DFT results

Task: estimate the LAK on r2SCAN geometries result for an O atom (bonded to 3 In and 1 Zn; 3.39 Å from the defect) at interstitial H (charge -1; as a hydroxyl; nearest metals In at 2.5 Å, In at 2.5 Å, In at 2.6 Å, Zn at 2.9 Å and Ga at 3.1 Å) in amorphous InGaZnO$_4$ (remark: such values missed their lab check; a learned potential made the glass; metals trap two of the electrons, and in HSE06 such forms are almost never as stable as charge +1; includes a lasting rearrangement of the glass).
Answer: ¹⁷O NMR quadrupolar coupling parameter C_Q 4.15 MHz